Simulation summary

formula & space group & system & theory & remark & conduction band minimum below the vacuum level [eV] \\
\hline
BiSbSeTe2 & R3m & free-standing 2D crystal, 3L & HSE06@PBE & doubtful & 4.53 \\